Computed values

| compound | space group | case | method | result |
|---|---|---|---|---|
| C3H4CdIN3S | P21/c | - | r2SCAN+rVV10 | G 5.7 GPa; Young's modulus 14.7 GPa; Poisson's ratio ν 0.30; theoretical density 2.98 g cm⁻³; bulk modulus 11.7 GPa; A_U 1.6 |
| Fe2Ge3 | Pcca | - | r2SCAN | G 73.8 GPa; Young's modulus 180 GPa; Poisson's ratio ν 0.22; theoretical density 7.82 g cm⁻³; bulk modulus 108 GPa; A_U 0.29 |
| La3Cu3Au | Imm2 | - | r2SCAN | number of 5d electrons per lanthanum atom in filled states 2.3; centre of gravity of the occupied La 5d states with respect to the Fermi energy -1.82 eV; number of 4f electrons per lanthanum atom in filled states 0.1; centre of gravity of the occupied La 4f states with respect to the Fermi energy -1.69 eV; number of 3d electrons per copper atom in filled states 9.7; centre of gravity of the occupied Cu 3d states with respect to the Fermi energy -3.08 eV |
| Ag14MgSn | P4/mmm, No. 123 | 119Sn Mössbauer spectroscopy | r2SCAN | isomeric shift of Sn referred to CaSnO3 or SnO2 2.00 mm/s |
| FeMo12Si3 | Pmmm, No. 47 | - | r2SCAN | mean atomic volume 14.6 Å³ per atom |
| AlCuNiZr | P63mc, No. 186 | - | r2SCAN | volume magnetization μ_0M 0.034 T; P(E_F) 13 % |
| GaTh | Pnma, No. 62 | - | r2SCAN | unscreened Drude ħω_p 3.06 eV; lowest principal unscreened plasma frequency 2.16 eV; position of the lowest plasmon resonance 13.84 eV; Q_LSP (−ε′/ε″) at 633 nm 0.02; percentage of solar radiation absorbed by an opaque slab 40 %; T_lum (film thickness 10 nm) 17 % |
| Ba3CaO6Ru | R-3c, No. 167 | - | r2SCAN | absolute value of eQV_zz/h at the calcium nucleus 6.12 MHz; highest nuclear quadrupole resonance frequency of calcium 1.31 MHz; principal EFG component V_zz at the Ru site -21.9 ×10²¹ V/m²; (V_xx − V_yy)/V_zz at the Ru site 0.00; absolute value of eQV_zz/h at the ruthenium nucleus 244 MHz; highest nuclear quadrupole resonance frequency of ruthenium 73.1 MHz |
| Ga6Sc5Ti | C2/m, No. 12 | - | r2SCAN | mean atomic volume 18.1 Å³ per atom |
| CrKO4Rb | P21/m, No. 11 | - | r2SCAN + SOC | spin splitting ΔE_VB 0.00 meV; coefficient α of the SOC-induced valence-band spin splitting 0.00 eV Å; conduction-band spin splitting Δ_c 0.00 meV; spin-splitting strength α in the conduction band 0.00 eV Å |
| Au2GdZn3 | P6/mmm, No. 191 | - | r2SCAN | spectral extent of optical hyperbolicity 0.00 eV; ⟨ε_2^inter⟩ (800–2500 nm) 42 |
| Br6CsScSr | P-31c, No. 163 | - | HSE06 | calculated E_gap 4.97 eV |
| La2Mg3Y | P4/mmm, No. 123 | - | r2SCAN | DOS at E_F 1.09 per eV per atom |
| Fe2Mn3O8 | Pmn21, No. 31 | - | r2SCAN+U | volume magnetization μ_0M 0.086 T |
| AlC2SiV4 | P-6m2, No. 187 | - | r2SCAN | elastic stiffness constant C11 342 GPa; elastic stiffness constant C12 95.9 GPa; elastic stiffness constant C13 143 GPa; elastic stiffness constant C33 344 GPa; elastic stiffness constant C44 176 GPa |
| La3Mg7Rh4 | C2/m, No. 12 | - | r2SCAN | small-sphere absorption in water over the 400–700 nm range 18 μm²/μm³; small-sphere absorption in water over the 700–1350 nm range 5.1 μm²/μm³ |